DFT results

formula, symmetry, case, theory, remark, "E − E(P3m1 order, 25% unlike pairs) [meV/atom]"
GeSiC2, P3m1, P3m1 order with 38% unlike pairs, LAK, doubtful: it includes the strain energy of another functional's geometry, -4.290